{"formula": "AcGaN2", "sg": "P21/c", "xc": "r2SCAN", "magnetization M [μB/atom]": 0.00}